Calculated properties

Cd4Ga3Al5S16 [I-4]; r2SCANh; calculated E<sub>gap</sub>: 3.85 eV
ZrPtAs [F-43m], no spin; r2SCAN; calculated E<sub>gap</sub>: 0.00 eV
Mg(BrO3)2 [P21]; HSE06; calculated E<sub>gap</sub>: 5.98 eV
HfTaCo<sub>2</sub> [No. 225]; PBEsol; calculated E<sub>gap</sub>: 0.00 eV
LiMnBr<sub>3</sub> [No. 161]; r2SCAN+U+rVV10; calculated E<sub>gap</sub>: 4.07 eV
EuNiO<sub>2</sub> [No. 123]; r2SCAN; calculated E<sub>gap</sub>: 0.00 eV
YGaGe [No. 156]; r2SCAN; calculated E<sub>gap</sub>: 0.00 eV
BeCN<sub>2</sub> [No. 160]; DD-r2SCANH; calculated E<sub>gap</sub>: 5.50 eV
Ca2CuZn2Sb3 [P63/mmc]; HSE06; calculated E<sub>gap</sub>: 0.24 eV
K<sub>2</sub>Li<sub>3</sub>InTe<sub>4</sub> [No. 164]; HSEsol; calculated E<sub>gap</sub>: 1.84 eV
ordered K<sub>0.5</sub>Li<sub>1.5</sub>ZrBr<sub>6</sub> [No. 5]; HSE06; calculated E<sub>gap</sub>: 3.91 eV
NaPaF<sub>6</sub> [No. 84]; HSE06; calculated E<sub>gap</sub>: 6.41 eV
InHf<sub>2</sub>SbO<sub>8</sub> [No. 3]; r2SCANh; calculated E<sub>gap</sub>: 4.83 eV
Cu<sub>2</sub>BeO<sub>3</sub> [No. 36]; r2SCAN; calculated E<sub>gap</sub>: 0.00 eV
Mg(IO<sub>3</sub>)<sub>2</sub> [No. 143]; HSE06+D3; calculated E<sub>gap</sub>: 4.93 eV
Mg<sub>3</sub>WO<sub>6</sub> [No. 146]; HSE06; calculated E<sub>gap</sub>: 4.84 eV